DFT results

When Ga at the In position (site 1 of 2) in In3Te4 (R-3m, #166) (1 in 12) is calculated with optPBE-vdW, the substitution energy E_sub is 0.2 eV. We ran PBEsol on Ta substituting for Nb in Ba2FeNbO6 (P4/mmm) (1 in 4) (remark: not the ground state) and found that its substitution energy E_sub is -0.6 eV. We ran PET-OMat-S (machine-learned potential) on Ta at the W position in WH (P-3m1, #164) (1 in 18) and found that its substitution energy E_sub is -0.4 eV. We ran r²SCAN+rVV10+SOC on Pt at the Au position (site 2 of 3) in YPd4Au3 (Pmma, #51) (1 in 12) (remark: doubtful: it includes the strain energy of another functional's geometry) and found that its substitution energy E_sub is 0.1 eV. When Hf at the Ta position in TaZn2Al5 (C2/m, #12) (1 in 4) is calculated with PBEsol, the substitution energy E_sub is -0.6 eV. We ran r2SCAN on Bi at the Si position (site 3 of 3) in Nb5Si3 (Fmmm, #69) (1 in 12) and found that its substitution energy E_sub is 4.4 eV. We ran BEEF-vdW on B substituting for C (site 1 of 2) in Mo2C (P-31m) (1 in 9) (remark: doubtful: it includes the strain energy of another functional's geometry) and found that its substitution energy E_sub is 0.1 eV. We ran PET-MAD-S 1.6 (machine-learned potential) on Hf at the Ta position in Zr2TaRh (P4/mmm, #123) (1 in 8) and found that its substitution energy E_sub is -0.1 eV. When Cu at the Fe position in Fe2MnSnN (P4/mmm, #123) (1 in 12) is calculated with r2SCAN (remark: doubtful), the substitution energy E_sub is 0.3 eV. We ran PET-OMat-S+D3(BJ) (machine-learned potential) on B substituting for Hg in stannite Cu2HgGeS4 (I-42m) (1 in 4) and found that its substitution energy E_sub is 0.9 eV. We ran HSE06 on Cl at the N position in Zr8C5N3 (R-3m, #166) (1 in 6) (remark: doubtful: it includes the strain energy of another functional's geometry) and found that its substitution energy E_sub is 3.3 eV. When Te at the S position in HfZrCS (P-3m1, #164) (1 in 8) is calculated with PET-MAD-S 1.6 (machine-learned potential), the substitution energy E_sub is 2.8 eV. When Zn at the Fe position in cubic perovskite SrFeO3 (1 in 8) is calculated with LDA (remark: doubtful: it includes the strain energy of another functional's geometry), the substitution energy E_sub is 1.1 eV. When Be substituting for Ni (14-fold site) in Ti3Ni4 (R-3) (1 in 16) is calculated with r2SCAN, the substitution energy E_sub is 0.4 eV. We ran MACE-MPA-0 (machine-learned potential) on Bi at the Mg position in MgB4 (Pnma, #62) (1 in 8) and found that its substitution energy E_sub is 3.3 eV. When P at the O position (4-fold site) in PtAgBi2O6 (R3, #146) (1 in 18) is calculated with PBEsol, the substitution energy E_sub is 2.0 eV. When Te substituting for P (site 1 of 2) in CaP (P-62m) (1 in 18) is calculated with r²SCAN+rVV10 (remark: doubtful), the substitution energy E_sub is 0.6 eV. We ran HSE06 on Sn at the Nb position in Na2NbF6 (P4_2/mnm, #136) (1 in 4) (remark: doubtful: it includes the strain energy of another functional's geometry) and found that its substitution energy E_sub is 1.8 eV. When Ni at the Pt position (site 1 of 4) in Pt9Zn2Sn (P4/mmm, #123) (1 in 18) is calculated with PBEsol, the substitution energy E_sub is 0.2 eV. We ran PBEsol on Fe substituting for Ni in Ni3In2Se2 (R-3m) (1 in 12) and found that its substitution energy E_sub is 0.6 eV. We ran PBEsol on I at the Cl position in a sheet of ScOCl (1 in 8) and found that its substitution energy E_sub is 1.0 eV. When Li substituting for Zn in ZnSn2 (Fm-3m) (1 in 8) is calculated with PBEsol (remark: doubtful), the substitution energy E_sub is -0.7 eV. We ran vdW-DF-cx on Ag at the Cd position (site 4 of 6) in Cd6STe5 (P3m1, #156) (1 in 18) (remark: doubtful: it includes the strain energy of another functional's geometry) and found that its substitution energy E_sub is 1.2 eV. When In at the Sn position in Rh6SnSb (Fm-3m, #225) (1 in 4) is calculated with PET-OMat-S (machine-learned potential), the substitution energy E_sub is 0.6 eV. When H substituting for Ge in zinc-blende SiGe (F-43m) (1 in 27) is calculated with r2SCAN (remark: doubtful), the substitution energy E_sub is 2.9 eV. When vanadium at the Nb position (site 2 of 2) in Ta2Nb2TiC5 (R3m, #160) (1 in 8) is calculated with MACE-MPA-0 (machine-learned potential), the substitution energy E_sub is 0.3 eV. We ran r²SCAN+SOC on Re substituting for Mo (next to 8 Mo and 4 Ni) in Mo6PtNi (P4/mmm) (1 in 24) (remark: doubtful: it includes the strain energy of another functional's geometry) and found that its substitution energy E_sub is -0.4 eV. When Te at the P position in a sheet of LiAlP2S6 (1 in 8) is calculated with PBEsol (remark: doubtful), the substitution energy E_sub is 3.0 eV. When Mo substituting for W (site 2 of 2) in Ta2W3C5 (Cm) (1 in 9) is calculated with rev-vdW-DF2 (remark: doubtful: it includes the strain energy of another functional's geometry), the substitution energy E_sub is 0.0 eV. We ran r²SCAN+D3(BJ)+SOC on B substituting for C (next to 2 Hf and 4 Ta) in HfTa4C5 (I4/m) (1 in 15) and found that its substitution energy E_sub is 0.4 eV. When Bi at the Sr position (5-fold site) in Sr3Sn2O7 (Cmcm, #63) (1 in 6) is calculated with PBEsol, the substitution energy E_sub is 5.7 eV. We ran PET-OMat-S (machine-learned potential) on Sn at the P position (site 6 of 7) in In5Al3P7As (R3m, #160) (1 in 28) and found that its substitution energy E_sub is 1.7 eV.